DFT results

formula	system	functional	remark	⁷¹Ga quadrupole coupling constant (C_Q) [MHz]
amorphous InGaZnO4	Ga atom (bonded to 4 O; 2.75 Å from the defect) at an O vacancy holding two H (charge 0; as two H on metals; the missing O was bonded to 1 In, 1 Ga and 1 Zn; nearest metals Ga at 1.9 Å, Zn at 2.3 Å, In at 2.5 Å, Ga at 2.8 Å and Ga at 3.1 Å)	LAK on r²SCAN geometries	such values missed their lab check; a learned potential made the glass; includes a lasting rearrangement of the glass	-17.2